compound; space group; case; method; remark; result
ordered Mg₀.₅Zn₀.₅Se; P4̄m2; n-type carriers; r²SCAN with spin–orbit coupling; -; "S at carrier concentration 1e+18 cm⁻³ and T = 300 K -271 μV/K; S at carrier concentration 1e+19 cm⁻³ and T = 300 K -105 μV/K; S at carrier concentration 1e+20 cm⁻³ and T = 300 K -27 μV/K"
CuInZrS₃ (copper indium zirconium sulfide); Cmcm; n-type carriers; r²SCAN with spin–orbit coupling; The undoped crystal's own electrons and holes change the coefficient by 10 μV/K or more up to 10¹⁸ per cm³ at 600 K and up to 10¹⁹ at 900 K, and the second set's often at heavier doping and lower temperature too. Those values hang on the gap, and on giving electrons and holes the same relaxation time. r2SCAN usually makes a gap too narrow. HSE06 gives these bands a gap of 1.14 eV; "maximum power factor per unit relaxation time (PF/τ) at 300 K 17 ×10¹⁰ W/(m K² s); maximum power factor per unit relaxation time (PF/τ) at 600 K 34 ×10¹⁰ W/(m K² s); maximum power factor per unit relaxation time (PF/τ) at 900 K 50 ×10¹⁰ W/(m K² s)"